Calculated properties

HSF (space group P212121) was studied in r²SCAN+D4 (remark: doubtful: it relaxed to a cell whose proportions differ from the given one's by over 8%), where its atomic volume equals 12 Å^3/atom.

Within HSE06, Pb2SSe (space group I41/amd) (at 1 GPa) is found to have an atomic volume of 28 Å^3/atom.

Within PBEsol, triclinic Zn2Au8ScHf (space group #2) (at 4.5 GPa) is found to have an atomic volume of 17 Å^3/atom.

InGa3SbAs3 (space group Pm) was studied in HSE06, where its hole effective mass (harmonic mean over directions) equals 0.088 m_0 and its ΔE_mix vs. Pmm2 InGa3As4 and Pmm2 InGa3Sb4 equals 20.87 meV per atom.

orthorhombic MgSbAs (space group #24) was studied in HSE06, where its ΔH_f equals -0.3 eV atom⁻¹.

Within LDA, CaZn2Ga2 (space group Fmmm) is found to have a calculated E_gap of 0.0 eV.

orthorhombic AlB3P2As2 (space group #35) was studied in r²SCAN-L, where its calculated minimum vertical band gap equals 0.818 eV.

Within r²SCAN, Zn2CdSe3 (space group I212121) is found to have an atomic volume of 22 Å^3/atom.

Within HSE06, rhombohedral Zn2Mg3S3Se2 (space group #160) (at 1 GPa) is found to have a calculated E_gap of 3.2 eV.

rhombohedral PtNiF6 (space group #148) was studied in PBEsol, where its net magnetic moment μ equals 0.2 Bohr magnetons per atom. In experiments on it, the saturation moment per atom is 0.136 μB (LiSbF6 type, 4.2 K, magnetization vs 1/H).

rhombohedral SnSiC3 (space group #166) (on the lattice of GeSiC3) was studied in r²SCAN+rVV10 (remark: without LO-TO splitting), where its highest-frequency Γ mode without LO–TO splitting equals 1312 cm⁻¹.

Within vdW-DF-cx, Nb4Au3 (space group P6/mmm) (remark: doubtful) is found to have a N(E) within ~0.2 eV of E_F of 0.983 states/eV per atom.